Computed values

DFT (PBE) run on orthorhombic ordered TiTa₀.₅Nb₀.₅SiGe (Pmm2), superlattice with a 2 + 2 repeat finished: mean distance from Nb to its 12 nearest neighbours = 2.854 Å
DFT (PBE) run on monoclinic Sc₂TaNbAuAg (Cm), superlattice with a 2 + 2 repeat finished: mean distance from Nb to its 12 nearest neighbours = 3.009 Å, mean distance from Ta to its 12 nearest neighbours = 3.000 Å